Computed values

When Heusler TaCo2Al is calculated with HSE06, the wavenumber of the lowest-lying optical phonon at the Brillouin zone centre (negative if imaginary) is 196.2 cm^-1.
When cubic VNb [Fd-3m] is calculated with HSE06 (remark: doubtful: a missing or small moment may come from starting with too little spin, or none), the wavenumber of the lowest-lying optical phonon at the Brillouin zone centre (negative if imaginary) is 174.6 cm^-1.
When tetragonal Rb2LiOCl [P4/mmm] is calculated with PBEsol, the wavenumber of the lowest-lying optical phonon at the Brillouin zone centre (negative if imaginary) is 41.84 cm^-1, the direction-averaged optical dielectric constant is 2.928, the average lattice thermal conductivity at room temperature is 3.812 W/m-K, the κph(300 K) perpendicular to the c axis is 1.303 W/m-K, the c-axis lattice thermal conductivity at room temperature is 8.830 W/m-K and the orientation-averaged phonon thermal conductivity at room temperature for isotopically pure material is 3.984 W/m-K.
We ran r2SCAN+D3(BJ) on RbAlC2O6 [R-3] and found that its wavenumber of the lowest-lying optical phonon at the Brillouin zone centre (negative if imaginary) is 94.13 cm^-1, its direction-averaged optical dielectric constant is 2.482, its orientationally averaged refractive index in the long-wavelength limit is 1.575 and its birefringence (ne − no) is -0.154.
When monoclinic Ge4C [C2/m] is calculated with PBEsol, the wavenumber of the lowest-lying optical phonon at the Brillouin zone centre (negative if imaginary) is 56.69 cm^-1.
We ran PBEsol on CaBi2ZrO6 [R3] and found that its wavenumber of the lowest-lying optical phonon at the Brillouin zone centre (negative if imaginary) is 76.93 cm^-1, its direction-averaged optical dielectric constant is 5.724, its orientationally averaged refractive index in the long-wavelength limit is 2.392 and its birefringence (ne − no) is -0.079.
We ran PBEsol on wurtz-stannite Ag2ZnSiS4 (-2% biaxial strain parallel to (001)) and found that its wavenumber of the lowest-lying optical phonon at the Brillouin zone centre (negative if imaginary) is 35.70 cm^-1, its direction-averaged optical dielectric constant is 6.933 and its orientationally averaged refractive index in the long-wavelength limit is 2.633.
We ran MACE-MPA-0 (machine-learned potential) on hexagonal AlB2 (aluminum diboride) [P6/mmm] (uniaxial [0001] strain of -0.5%) and found that its wavenumber of the lowest-lying optical phonon at the Brillouin zone centre (negative if imaginary) is 246.1 cm^-1.